DFT results

Formula	Case	Method	Remark	Nuclear quadrupole coupling constant C_Q of ¹⁷O [MHz]
InGaZnO4 quenched into the amorphous state at 3 K ps⁻¹	O atom (bonded to 2 Ga and 1 Zn; 3.14 Å from the defect) at interstitial H (charge -1; as H on metal; nearest metals In at 1.9 Å, In at 2.0 Å, Ga at 2.7 Å, Ga at 2.8 Å and Zn at 3.0 Å)	HSE06 on r2SCAN geometries	such values missed their lab check; a learned potential made the glass; usually not the lowest form at this charge	5.62